First-principles data

PdV₂O₆ (P4₂/mnm) by the spin-polarised Bethe-Salpeter equation (on G0W0's levels from HSE06) => energy of the lowest d-d exciton by the Bethe-Salpeter equation 0.79 eV